Calculated properties

## gaseous SbCl3(OH2), name: aquatrichloroantimony
ωB97M-V//ωB97X-D3(BJ) results
change in the cation's energy on relaxing from the neutral's geometry: -0.62 eV
change in the anion's energy on relaxing from the neutral's geometry (the anion is in loosely held pieces): -1.70 eV

## gaseous GaHF, name: fluorohydridogallium
ωB97M-V//ωB97X-D3(BJ) results
change in the cation's energy on relaxing from the neutral's geometry: -1.18 eV
change in the anion's energy on relaxing from the neutral's geometry: -0.36 eV

## gaseous tBu-amd, name: the neutral radical of the N,N'-di-tert-butylacetamidinato ligand
ωB97M-V//ωB97X-D3(BJ) results
change in the cation's energy on relaxing from the neutral's geometry (the cation is rearranged): -3.57 eV
change in the anion's energy on relaxing from the neutral's geometry: -0.13 eV

## gaseous triaz, name: the neutral radical of the 1,3-diisopropyltriazenido ligand
ωB97M-V//ωB97X-D3(BJ) results
change in the cation's energy on relaxing from the neutral's geometry: -1.63 eV
change in the anion's energy on relaxing from the neutral's geometry: -0.58 eV

## gaseous OMCTS, name: octamethylcyclotetrasiloxane
ωB97M-V//ωB97X-D3(BJ) results
change in the cation's energy on relaxing from the neutral's geometry: -0.86 eV

## gaseous dioxane, name: 1,4-dioxane
ωB97M-V//ωB97X-D3(BJ) results
change in the cation's energy on relaxing from the neutral's geometry: -0.37 eV

## gaseous SiH2Me, name: dihydrido(methyl)silicon
ωB97M-V//ωB97X-D3(BJ) results
change in the cation's energy on relaxing from the neutral's geometry: -0.85 eV
change in the anion's energy on relaxing from the neutral's geometry: -0.50 eV

## gaseous TeMe(NHMe), name: methyl(methylamido)tellurium
ωB97M-V//ωB97X-D3(BJ) results
change in the cation's energy on relaxing from the neutral's geometry: -0.63 eV

## gaseous Mo(iPrCp)2H2, name: dihydridobis(isopropylcyclopentadienyl)molybdenum
ωB97M-V//ωB97X-D3(BJ) results
change in the cation's energy on relaxing from the neutral's geometry: -0.18 eV

## gaseous WO2(NMe2), name: (dimethylamido)dioxotungsten
ωB97M-V//ωB97X-D3(BJ) results
change in the cation's energy on relaxing from the neutral's geometry: -0.54 eV
change in the anion's energy on relaxing from the neutral's geometry: -0.14 eV

## gaseous Ru(dmpd), name: (2,4-dimethylpentadienyl)ruthenium
ωB97M-V//ωB97X-D3(BJ) results
change in the cation's energy on relaxing from the neutral's geometry: -0.19 eV
change in the anion's energy on relaxing from the neutral's geometry: -0.11 eV

## gaseous SnCl2(thf), name: dichloro(tetrahydrofuran)tin
ωB97M-V//ωB97X-D3(BJ) results
change in the cation's energy on relaxing from the neutral's geometry: -0.55 eV